Computed values

[r²SCAN] gadolinium pyrogermanate (P1, #1): modulus of elasticity in shear = 48 GPa, Young modulus = 126 GPa
[r²SCAN+rVV10] AuO (gold oxide) (C2/m, #12), non-spin-polarized: E_f = -0.08 eV atom⁻¹
[r²SCAN+rVV10] NaBiHg₄Se₃ (sodium bismuth mercury selenide) (P-43m, #215): E_f = -0.18 eV atom⁻¹
[r²SCAN+rVV10] La-Th compound LaTh₂ (P-3m1, #164): density = 10.36 g/cc, cohesive energy (E_coh) = 5.62 eV atom⁻¹, density of states at the Fermi energy = 1.413 per eV per atom
[r²SCAN] CaMgSc₂Ti₅V₆N₁₅ (C2, #5): density = 5.13 g/cc, cohesive energy (E_coh) = 6.09 eV atom⁻¹, density of states at the Fermi energy = 0.167 per eV per atom
[HSE06 fit to orders, Monte Carlo] RbFeO2 (Pna21), transition: Néel: Néel point from a fit to magnetic orders with the HSE06 hybrid functional = 784 K
[r²SCAN] BaLa5Ga3 (P-1): density = 5.66 g/cc, energy relative to the most stable decomposition products = 26 meV atom⁻¹, cohesive energy (E_coh) = 3.83 eV atom⁻¹, density of states at the Fermi energy = 0.76 per eV per atom
[r²SCAN+D4, harmonic] scandium oxybromide (R-3m, #166): lowest optical phonon frequency ω_opt(Γ) in r2SCAN (< 0 if imaginary) = 83 cm-1, highest Γ-point phonon frequency without LO-TO splitting (r2SCAN) = 570 cm-1, lowest wavenumber of the cell-doubling phonons calculated with r2SCAN (negative if imaginary) = 15 cm-1, r²SCAN minimum phonon frequency (negative if imaginary, otherwise set to 0) = 0 cm-1, highest lattice vibrational frequency from the r2SCAN meta-GGA = 644 cm-1, mode-averaged phonon frequency ω_avg from the r2SCAN meta-GGA = 276 cm-1
[AFQMC on the volume (with the RPA's size correction)] NaAcAlNbO₆ (R3, #146): volume from auxiliary-field quantum Monte Carlo = 11.79 Å^3/atom, auxiliary-field quantum Monte Carlo correction to the volume = 0.0 %, bulk modulus K calculated with AFQMC = 188 GPa
[derived from the RPA on the volume (on r²SCAN's orbitals)] Sr₃Ni₂H₉ (strontium nickel hydride) (P-3m1, #164): density (RPA) = 4.33 g/cc
[r²SCAN] LiGaSn₂P₄ (lithium gallium tin phosphide) (I-4, #82), (2 1 1) slab (remark: may be polar): surface energy γ = 0.76 J/m²
[r²SCAN] Co-Pd-Al compound Co₂PdAl₄ (I4/mmm, #139): E_f = -0.48 eV atom⁻¹